DFT results

* NH-decorated oxygen vacancy close to the a-SiO2/a-InGaZnO4 interface in model 2, 1.3 Å into the a-InGaZnO4 from interface 2: TASK (remark: one site in one model; shallow levels aren't counted; the passivant doesn't stay bonded at the defect; the defect moves or rebonds away from this site; includes a wider rearrangement of the stack; a more oxidized form may be more stable) equilibrium charge state for E_F = E_VBM of a-InGaZnO4 6 e